G0W0@r²SCAN + r²SCAN+rVV10 relaxation energies run on h-boron nitride, Sb_{B} defect (remark: the host's gap may be too narrow; not converged with the cell's size; not checked against measurements) finished: (1+/0) CTL above the VBM = 0.81 eV, (0/2-) CTL above the VBM = 5.32 eV